Computed values

tetragonal Ge₂SiN₄ (No. 122), -3.6% biaxial strain in the (001) plane by PBE+D3 → theoretical bandgap energy 2.9 eV